{"compound": "Pmn2₁ Te₂SO₇(010) covered by Pnma Rb₂ZnCl₄(001)", "method": "r²SCAN+rVV10 with HSE06 band edges", "valence offset (film less substrate) [eV]": 1.41, "conduction offset (film less substrate) [eV]": 2.55}